We ran r²SCAN+rVV10 on InSnI3 in R-3 and found that its V/N is 43.4 A^3/atom.

We ran r²SCAN+rVV10 on monoclinic Ga2Zn2Ca3 in C2/m, #12 and found that its V/N is 23.0 A^3/atom.

We ran r2SCAN on tetragonal ZnP2 in P4_32_12, #96 and found that its V/N is 17.5 A^3/atom.

We ran r²SCAN+rVV10 on trigonal GaSbSe in P3m1, #156 and found that its V/N is 28.7 A^3/atom.